Simulation summary

According to r2SCAN+rVV10, a surface Si atom (bonded to 4 Ni and Si, and to O of the adsorbate; level with the adsorbate-free surface's top heavy atom) beside intact adsorbed H2O2 on bare NiSi(010), in the setting Pnma, whose b is the shortest axis (coverage 0.89 per nm²) (remark: the thin slab distorts; the surface is metastable, as it has a lower form; at best metastable, as a reacted form is lower) has a shortest bond length Si-Ni of 2.23 Å, a longest bond length Si-Ni of 2.40 Å, a bond length Si-Si of 2.44 Å and a bond length Si-O (to the adsorbate) of 1.88 Å.